Computed values

When monoclinic CdMg₂O₅Zn₂ [C2] is calculated with DFT-HSE06, the lowest photon energy hν with α ≥ 10 μm⁻¹ is 3.749 eV, the R at 589 nm is 9.455 %, the refractive index n (λ = 589 nm) is 1.888, the imaginary part of the refractive index at 589 nm is 0.000, the refractive index n (λ = 193 nm) is 1.849 and the imaginary part of the refractive index at 193 nm is 0.380.
We ran PET-MAD-S 1.6 (machine-learned potential) on tetragonal CuRu₄Ti₅ [P4/m] and found that its polycrystalline shear modulus in the Voigt-Reuss-Hill approximation is 77.95 GPa, its E_Hill is 198.7 GPa, its elastic stiffness coefficient c11 is 247.4 GPa, its elastic stiffness coefficient c12 is 101.9 GPa, its elastic stiffness coefficient c13 is 82.30 GPa and its elastic stiffness coefficient c33 is 294.6 GPa.
We ran rev-vdW-DF2 on the (10-10) surface of Ca2Pd6As3 [P-62m] (12.6 Å film) and found that its electron work function is 3.8 eV.
When the (112̄0) rhombohedral AsIn₅P₄ surface [R3̄m] (5.8 Å thick film) is calculated with DFT-HSE06, the electron work function is 4.8 eV.
We ran DFT (LDA) on a neutral Ba vacancy (next to 3 S and 3 Se) in Ba4SSe3 [R-3m] (32-atom cell) (remark: doubtful: the moment doesn't fit the electron count, so bands are partly filled on this k-mesh) and found that its net spin magnetization integrated over the cell is 1.455 Bohr magnetons and its largest single-site spin moment (m_max) is 0.215 Bohr magnetons.
We ran r²SCAN+rVV10 on Mn on the Ti site (Mn_{Ti}) (site 1 of 6) in Magnéli phase O₉Ti₅ (substituted fraction x = 1/10) and found that its DOS within ~0.4 eV of EF is 0.395 states/eV per atom, its DOS spin polarization near EF is 46.82 %, its net spin magnetization integrated over the cell is 6.994 Bohr magnetons and its largest single-site spin moment (m_max) is 4.027 Bohr magnetons.
When the (100) tetragonal MnPt₂Sc surface [I4/mmm] (4.1 Å thick film) is calculated with vdW-DF, the electron work function is 3.7 eV.
When the (001) cubic Al₂CNb₃ surface [P4₁32] (3.5 Å thick film) is calculated with MVS (remark: doubtful), the electron work function is 3.9 eV.
When a neutral Pt-on-La antisite (Pt_{La}) (site 6 of 7) in monoclinic La₇Pt₄Ru [Cm] (periodic cell with 36 atoms) is calculated with r²SCAN+D3(BJ), the DOS within ~0.4 eV of EF is 0.664 states/eV per atom.
We ran MACE-MPA-0 (machine-learned potential) on a neutral missing Al atom (v_{Al}) (next to 4 Al, 4 Pt and 4 W) in tetragonal AlPtW [I4̄m2] (relative to the pure elements, supercell of 24 atoms) and found that its E_form is 2.4 eV.
We ran TM on Sb on the S site (Sb_{S}) in tetragonal AgMnS₄Zn₂ [I4̄2m] (substituted fraction x = 1/16) and found that its DOS within ~0.4 eV of EF is 0.283 states/eV per atom, its DOS spin polarization near EF is 78.04 %, its net spin magnetization integrated over the cell is 15 Bohr magnetons and its largest single-site spin moment (m_max) is 3.859 Bohr magnetons.
We ran PET-MAD-S 1.6+D3(BJ) (machine-learned potential) on the (112̄0) rhombohedral Br₃K surface [R3̄m] (10.6 Å thick film) and found that its surface energy σ is 0.1 J/m².